AuAg2Pt3Ca3Sr3 (C2, #5) was studied in r2SCAN meta-GGA, where its shortest distance from Ag to its first shell of neighbours equals 2.791 Å and its longest distance from Ag to its first shell of neighbours equals 3.323 Å.
Within DFT (PBEsol), intermetallic Nb5Pt (Cmmm, #65) is found to have a density of states within about 0.2 eV of the Fermi level of 0.786 states/eV per atom, a shear modulus (Hill average) of 75.98 GPa, a Young's modulus (Hill average) of 203.1 GPa, a Poisson's ratio (Hill average) of 0.337, a longitudinal speed of sound in a polycrystal of 5.356 km/s and a transverse speed of sound in a polycrystal of 2.659 km/s.
Within PBEsol+DMFT, the ruthenium manganese telluride RuMnTe4 (P2/m, #10) is found to have a calculated band gap of 0.00 eV.
Within r2SCAN meta-GGA, the gadolinium scandium carbide Gd3ScC (Pm-3m, #221) is found to have a formation energy of -0.08 eV per atom.
Within DFT (PBEsol), intermetallic Zr2CuHg (P4/mmm, #123) is found to have an elastic Debye temperature of 236.5 K.
Within r2SCAN+rVV10, Zr2S3Te (P3m1, #156) (under biaxial strain of -0.5% in the (0001) plane) is found to have a volume of 24.6 Å³ per atom.
WMoRu3Ir3 (Amm2) was studied in r2SCAN meta-GGA, where its phonon-limited resistivity at 300 K equals 11.3 μΩ cm.
Ca2BeSbBi (Cmc21) was studied in HSE06 hybrid DFT, where its calculated band gap equals 0.78 eV.
Within DFT (PBEsol), the yttrium indium gallium nitride YInGa2N4 (I-4, #82) (ε_biax = -3.6% in the (001) plane, all other strains zero) is found to have a lowest optical phonon at the zone centre (negative if imaginary) of 136.5 cm⁻¹, a mean electronic relative permittivity of 6.727, a long-wavelength refractive index (mean over directions) of 2.594 and a birefringence (extraordinary less ordinary index) of -0.034.
the cadmium mercury zinc selenide CdHgZn4Se6 (P3m1, #156) was studied in Stillinger-Weber (force field), where its bulk modulus equals 62 GPa.
the cobalt gallium germanide Co2GaGe (Fm-3m, #225) was studied in r2SCAN meta-GGA, where its lowest optical phonon at the zone centre (negative if imaginary) equals 194.4 cm⁻¹.
Within PET-MAD-S 1.6 (machine-learned potential), intermetallic In2PtAg (P4/mmm, #123) (remark: doubtful: it relaxed to a cell whose proportions differ from the given one's by over 8%) is found to have a shear modulus (Hill average) of 11.17 GPa, a Young's modulus (Hill average) of 32.28 GPa, an elastic constant C11 of 102.9 GPa, an elastic constant C12 of 99.80 GPa, an elastic constant C13 of 90.59 GPa and an elastic constant C33 of 104.8 GPa.